Computed values

When Zn<sub>2</sub>PbSn intermetallic (Pm) (biaxially strained by -2% in the (001) plane) is calculated with MACE-MPA-0 (machine-learned potential) (remark: doubtful), the energy relative to the unstrained cell is 2.531 meV/atom and the mean in-plane stress, positive in tension is -0.916 GPa.
When TiSiN<sub>2</sub>O (Cc) (+2.4% equibiaxial strain in (010), other strain components zero) is calculated with PBEsol, the energy relative to the unstrained cell is 13.29 meV/atom and the mean in-plane stress, positive in tension is 6.859 GPa.